First-principles data

At the PET-MAD-S 1.6 (machine-learned potential) level, N₃W₂Zr [R32] (remark: without LO-TO splitting) shows a highest Γ-point phonon frequency of 607 cm-1.

According to PET-MAD-S 1.6 (machine-learned potential), C₂NbSiTa₂ [I4mm] (remark: without LO-TO splitting) has a highest Γ-point phonon frequency of 618 cm-1.